compound, symmetry, system, theory, remark, result
Pb2(SO4)F2 (lead fluoride sulfate), "C2/c, No. 15", Dy on the Pb site, r²SCAN with HSE06 band edges, -, zero phonon line (hole capture at charge -1) 3.83 eV; relaxation energy (hole capture at charge -1) 1.11 eV; mean phonon energy (hole capture at charge -1) 32 meV; lower bound on the Huang Rhys factor (hole capture at charge -1) 35.1; classical barrier to nonradiative capture (hole capture at charge -1) 1.66 eV; emission peak if radiative (hole capture at charge -1) 2.72 eV
SrRu2O8, R-3, "(01-12) surface, ending in O over O, Ru, O, O and Sr", DFT (r2SCAN), -, work function 6.19 eV
RbLuO2, R-3m, Ce(Lu) defect, r²SCAN with HSE06 band edges, -, zero phonon line (hole capture at charge 0) 3.34 eV; relaxation energy (hole capture at charge 0) 1.01 eV; mean phonon energy (hole capture at charge 0) 58 meV; lower bound on the Huang Rhys factor (hole capture at charge 0) 17.3; classical barrier to nonradiative capture (hole capture at charge 0) 1.34 eV; emission peak if radiative (hole capture at charge 0) 2.33 eV
MgP2, P43212, "Se(P) defect, Wyckoff 8b, (x, y, z) = (0.02, 0.02, 0.63)", r²SCAN with HSE06 band edges, -, zero phonon line (hole capture at charge 0) 1.44 eV; relaxation energy (hole capture at charge 0) 0.71 eV; mean phonon energy (hole capture at charge 0) 23 meV; lower bound on the Huang Rhys factor (hole capture at charge 0) 31.1; classical barrier to nonradiative capture (hole capture at charge 0) 0.19 eV; emission peak if radiative (hole capture at charge 0) 0.73 eV
AgSb2Te4, R-3m, -, r²SCAN+rVV10, -, exfoliation energy 22.5 meV/Å²; exfoliation energy 50 meV/atom; layer states at Fermi level 0.44 per eV per atom; layer work function 4.90 eV; layer thickness between outermost nuclei 10.55 Å
zincblende zinc monoselenide, F-43m, In(Zn)–Vac(Zn) complex, hybrid DFT (HSE06), -, binding energy (positive if they attract) (Fermi level at mid-gap) 0.85 eV; binding energy (positive if they attract) (Fermi level at the conduction band's bottom) 0.85 eV; binding energy (positive if they attract) (between neutral defects) 2.39 eV
(010) MgZn2S3 surface, Cmc21, "MgZn2S3 termination above MgZn2S3, from the bulk band edges", DFT (r2SCAN), -, ionization potential 6.48 eV
SrLaAgSe2S, Cmcm, "Vac(Se) defect, under the most favorable growth conditions for the defect", r²SCAN+rVV10 with HSE06 band edges, further charges may be stable, formation energy with Fermi level at valence band top (charge +2) 0.79 eV; formation energy with Fermi level at valence band top (charge +1) 1.77 eV; formation energy with Fermi level at valence band top (charge 0) 3.11 eV
(001) YPSe3S surface, P-1, "Se termination above SeS, from the bulk band edges", hybrid DFT (HSE06), -, electron affinity 4.23 eV
LiNbO3-type lithium metatantalate, -, Gd(Li) defect, r²SCAN with HSE06 band edges, further charges may be stable, unpaired electrons outside 4f shells (charge +2) 0.00; unpaired electrons outside 4f shells (charge +1) 1
MnFeGe, P-3m1, "(10-11) surface, ending in half a plane of Mn over Fe", DFT (r2SCAN), -, moment within spheres of topmost atoms (Mn) 3.71 μB; moment within spheres of topmost atoms (Fe) 2.81 μB
BaSr2F6, I4/mmm, Li(Sr) defect, r²SCAN with HSE06 band edges, further charges may be stable, emission width at 300 K (electron capture at charge 0) 1.01 eV